Calculated properties

Y3Cu2Al (space group P4/mmm) was studied in DFT-HSE06, where its density of states N(E) averaged over approximately EF ± 0.2 eV equals 0.487 states/eV per atom.
magnesium cadmium zinc oxide (Mg₂CdZnO₄) (space group P4̄m2, no. 115) was studied in PBEsol+SOC, where its theoretical width of the largest electronic gap close to EF equals 1.319 eV and its theoretical energy of the lowest unoccupied state relative to the highest occupied state equals 1.319 eV.
A neutral vacant Be site in cesium beryllium phosphide (Cs₄BeP₂) (space group R3̄m, no. 166) (relative to the pure elements, supercell of 28 atoms) was studied in mBEEF, where its defect formation enthalpy ΔHf equals 1.94 eV.
Within MACE-MPA-0 (machine-learned potential), the Pt-Pd compound Pt₅Pd₄ (space group Immm, no. 71) is found to have a B0 of 209 GPa.
Within PET-OMat-S (machine-learned potential), the Cr-Fe-Ni compound CrFe₅Ni₆ (space group C2/m, no. 12) is found to have a B0 of 165 GPa.
Within MS2, SnPb₂Si₃C₄Ge₂ (space group P1, no. 1) is found to have a density of states N(E) averaged over approximately EF ± 0.4 eV of 0.257 states/eV per atom.
The (100) surface of Pb3SnSe4 (space group I4/mmm) (15.2 Å film) was studied in PET-OMat-S (machine-learned potential), where its specific surface energy equals 0.17 J/m².
Within DFT (LDA), a (110) surface slab of Mg-Ag-Cu compound MgAg₂Cu (thickness ≈ 11 Å, Cd substituted for the outermost Ag) is found to have a density of states N(E) averaged over approximately EF ± 0.2 eV of 0.357 states/eV per atom.
Hf4RhZn (space group P4/mmm) was studied in r²SCAN+D3(BJ), where its density of states N(E) averaged over approximately EF ± 0.4 eV equals 0.593 states/eV per atom.
titanium palladium nickel silicide (Ti₂PdNiSi₄) (space group Pm, no. 6) was studied in HISS, where its density of states N(E) averaged over approximately EF ± 0.4 eV equals 0.280 states/eV per atom.
A neutral vacant Al site in indium gallium aluminum arsenide (InGa₃Al₂As₆) (space group P1, no. 1) (relative to the pure elements, supercell of 36 atoms) was studied in DFT-HSE06 (remark: doubtful: it includes the strain energy of another functional's geometry), where its defect formation enthalpy ΔHf equals 4.92 eV.
Within WC, O substituting for N (site 1 of 4) in GaAl₄BN₆ (space group P3, no. 143) (1/18 substitution) (remark: doubtful: it includes the strain energy of another functional's geometry) is found to have a substitution energy E_sub of -0.12 eV.
Within DFT-r2SCAN, a neutral Ta vacancy in Ti3TaWC5 (space group R3m) (40-atom cell) (remark: doubtful: the cell's symmetry or starting geometry may have kept it from a lower structure) is found to have an average outward breathing displacement of the defect's nearest neighbours of 0.056 Å and a maximum host-atom displacement of 0.077 Å.
A (100)-oriented surface of Nb-Ir compound Nb₈Ir (space group I4/mmm, no. 139) (film 4.8 angstroms in thickness) was studied in MS1, where its theoretical bandgap equals 0.00 eV.
CdZn₅S₂Se₄ (space group P1, no. 1) was studied in DFT-r2SCAN, where its a-axis lattice constant equals 3.993 Å, its b-axis lattice constant equals 6.927 Å and its unit-cell edge length c equals 10.57 Å.
A neutral vacant Co site in niobium cobalt phosphide (NbCoP) (space group P31m, no. 157) (relative to the pure elements, supercell of 27 atoms) was studied in MS-PBEl (remark: doubtful: it includes the strain energy of another functional's geometry), where its defect formation enthalpy ΔHf equals 1.36 eV.
A (001)-oriented surface of barium niobium nitride (Ba₂NbN₃) (space group C2/c, no. 15) (film 13.1 angstroms in thickness) was studied in DFT-HSE06, where its ⟨dNN⟩ equals 2.174 Å, its height difference between the highest and lowest nuclei in the film equals 11.60 Å and its separation of the closest pair of atoms equals 1.849 Å.
Within SevenNet-l3i5 (machine-learned potential), tantalum germanide (TaGe) (space group P2₁3, no. 198) is found to have a formation energy of -0.26 eV atom⁻¹.
Within DFT-r2SCAN, the Mn-Pd-Al compound MnPd₂Al₄ (space group C2/m, no. 12) is found to have a net magnetization of 0.51 μ_B/atom.
Sn₃Si₃N₈ (space group Imm2, no. 44) was studied in evGW0@r²SCAN, where its theoretical bandgap equals 2.77 eV.
Within MGGAC, the Fe-Pt-Pd compound Fe₅Pt₃Pd₂ (space group P4/mmm, no. 123) is found to have a theoretical bandgap of 0.00 eV.
Within optPBE-vdW, a neutral vacant Y site (next to 7 Au, 1 Sn and 6 Y) in Y-Au-Sn compound Y₆Au₅Sn (space group Cmmm, no. 65) (relative to the pure elements, supercell of 36 atoms) (remark: doubtful: it includes the strain energy of another functional's geometry) is found to have a defect formation enthalpy ΔHf of 1.58 eV.
Within N12, LiRhSe2 (space group P-3m1) is found to have a formation energy of -0.66 eV atom⁻¹.
LiMnF4 (space group P21/c) was studied in r²SCAN+rVV10, where its maximum site-projected spin moment equals 3.415 μB.